Simulation summary

Within detailed balance with unit sticking on rev-vdW-DF2, CH3Cl adsorbed on the Mo (110) facet (remark: this method missed its lab check on binding energies) is found to have a log10 of the desorption rate constant in s⁻¹ (200 °C) of 8.4, a log10 of the desorption rate constant in s⁻¹ (300 °C) of 9.6 and a log10 of the desorption rate constant in s⁻¹ (400 °C) of 10.3.